DFT results

Formula	Space group	Theory	Remark	Result
Al$_{2}$ZnMo	I4/mmm	r2SCAN	-	work of adhesion to MgO(001) by r2SCAN 0.43 J/m²; wetting ratio with MgO(001) by r2SCAN 0.08
BaSe$_{3}$(100)/Ag$_{2}$BaS$_{2}$(0001) interface	-	r2SCAN+rVV10	-	work of separation 0.536 J/m²; shortest distance across 2.68 Å; interface dipole -0.00595 eV
Ag(111)/rhombohedral Al$_{2}$O$_{3}$(01-12) interface	-	r2SCAN+rVV10	this method failed a lab check: work of separation	work of separation 0.874 J/m²
Fm-3m ZrN(100) on Fd-3m C(100), fit 4	-	r2SCAN+rVV10 with HSE06 band edges	this method failed a lab check: a barrier's change between two metals on one substrate	electron barrier 4.16 eV; hole barrier 1.14 eV
NdCu2Al5	Immm	r2SCAN	-	bulk modulus 99 GPa
MgI$_{2}$(0001)/Bi$_{2}$O$_{2}$Se(101) interface	-	r2SCAN+rVV10	-	work of separation 0.239 J/m²; shortest distance across 3.47 Å; interface dipole -0.104 eV
ScF$_{3}$(100) on top of FeP$_{2}$(101)	-	r2SCAN+rVV10 with HSE06 band edges	-	valence offset (film less substrate) -6.05 eV; conduction offset (film less substrate) 1.13 eV
ZrBaN$_{2}$	P4/nmm	HSE06	-	strongest infrared line in HSE06 402 cm⁻¹; strength of the strongest infrared line in HSE06 3584 km/mol per formula unit; strength per volume of all the infrared lines in HSE06 87.39 km/mol per Å³; share of the strongest infrared line in the strength of all, in HSE06 57 %; highest vibration at Γ, without the longitudinal shift, in HSE06 728 cm⁻¹